Calculated properties

the elementary step CHCCCHCHO* + * → CHCCCHCO* + H* on Rh(100) was studied in r2SCAN+rVV10//rev-vdW-DF2 (remark: not checked against measurements), where its energy of reaction with all species adsorbed separately equals -0.51 eV.
The reaction Si-Si + HCl → Si-Cl + H-Si of one molecule with one Si-Si bond in Si$_{44}$O$_{66}$ model of amorphous SiOₓ with x = 1.5 (for one 2.37 Å bond taken as typical, between an attacked Si with 3 O and 1 Si nearest neighbours and a leaving Si with 2 O and 2 Si at 99°, 109° and 117° to the bond) was studied in rev-vdW-DF2 on r2SCAN+rVV10 geometries (remark: the same calculation in r2SCAN+rVV10 missed its lab check on reaction energies; the glass is a bond-switching model), where its reaction energy relative to the gas-phase molecule and the pristine glass (negative = exothermic) equals -0.44 eV.
The reaction Si-H + CH3OH → Si-OCH3 + H2 of one molecule with one Si-H bond in hydrogenated amorphous SiC with 42 atomic percent hydrogen (simulated as Si$_{40}$C$_{44}$H$_{60}$) (for one typical 1.48 Å Si–H bond, with the attacked Si bonded to 1 H, 1 C and 2 Si, and the leaving H to 1 Si) was studied in r2SCAN on r2SCAN+rVV10 geometries (remark: the same calculation in r2SCAN+rVV10 missed its lab check on reaction energies; the glass is a bond-switching model), where its ΔE$_{r}$ (free gas + empty glass → reacted glass + free gaseous byproduct, < 0 if favorable) equals 0.59 eV.
The reaction (O)2AlCl* + H2O → (O)2Al(OH)* + HCl (co-reactant's ligand exchange; following O-H* + AlCl3 → O-AlCl2* + HCl and then O-H* + O-AlCl2* → (O)2AlCl* + HCl; the grafted Al is bonded to two O and one OH of the surface) on amorphous SiO2 with 4.1 OH per nm² (1.45 nm² cell) was studied in HSE06-D3(BJ)//r2SCAN+rVV10 with a CCSD(T) cluster correction (remark: not checked against measurements; one patch of a glass that a learned potential made), where its overall reaction energy ΔE (isolated reactants → isolated products) equals 0.51 eV, its energy of reaction with all products still adsorbed, relative to the isolated reactants equals 0.25 eV and its energy change on desorption of the product molecule (adsorbed → gas) equals 0.26 eV.
The reaction P=O + HCl → P(Cl)-OH of one molecule with one P=O bond in borophosphosilicate glass (Si$_{28}$B$_{6}$P$_{4}$O$_{75}$, B:P:Si = 3:2:14) (at a representative 1.45 Å P=O bond, attack at the P of the PO₄ unit with bonds of 1.45, 1.56, 1.56 and 1.58 Å, double-bond O linked to 1 P) was studied in r2SCAN+rVV10 (remark: this method missed its lab check on reaction energies; the glass is a bond-switching model; includes a lasting rearrangement of the glass), where its reaction energy relative to the gas-phase molecule and the pristine glass (negative = exothermic) equals 0.63 eV.
Within RPBE//r2SCAN+rVV10, the reaction CH3* + H* → CH4(g) (recombinative desorption) at facing atoms of two dimer rows (Si-CH3 and Ge-H) on Si(001)-2×1, otherwise clean (2.36 nm² surface cell) (remark: not checked against measurements; a bare dimer is flat rather than buckled in some state) is found to have a ΔE$_{rxn}$ (to separated products) of 0.40 eV.
the reaction H2* → 2 H* on Ir(111) precovered with 2.9 PF3 per nm² (1.03 nm² cell) was studied in RPBE//rev-vdW-DF2 (remark: not checked against measurements), where its energy of reaction with all species adsorbed separately equals -0.65 eV.
the reaction AlCl* + H* → Al* + HCl* on Al-terminated Ni2Al3(10-11) was studied in optB88-vdW//rev-vdW-DF2 (remark: this method puts whole depositions too far uphill), where its energy of reaction with all species adsorbed separately equals 2.00 eV.
Within rev-vdW-DF2, the reaction AlHCl2* → AlCl2* + H* on Al/Ru-terminated RuAl(110) (remark: this method puts whole depositions too far uphill) is found to have an energy of reaction with all species adsorbed separately of 0.06 eV.
The reaction OMe* + H* → MeOH (ligand's removal by adsorbed hydrogen; following MeOH → OMe* + H*) on clean cobalt (0001) surface (surface cell area 0.84 nm²) was studied in RPBE//r2SCAN+rVV10 (remark: not checked against measurements), where its energy of reaction to the separated products equals 0.46 eV, its E$_{rxn}$, adsorbed final state, no desorption equals 0.47 eV and its energy needed to release the adsorbed product into the gas phase equals -0.02 eV.
The etch step *MoF5 + *F → MoF6(g) (the Mo is an adatom, and takes F from the terrace) on Mo(110) with 8.0×10¹⁴ F/cm² on its terrace (surface unit cell of 1.12 nm²) was studied in RPBE//r2SCAN+rVV10 (remark: not checked against measurements), where its net reaction energy after product desorption equals 2.16 eV.
CH$_{3}$CH$_{2}$CH$_{3}$(a) → CH$_{3}$CH$_{2}$CH$_{2}$(a) + H(a) on Ti$_{5}$Si$_{3}$(0001)-Si/Ti was studied in r2SCAN+rVV10//rev-vdW-DF2 (remark: not checked against measurements; run without spin, with rev-vdW-DF2's change with spin added; the program warned about an electronic state), where its energy of reaction with all species adsorbed separately equals -1.99 eV.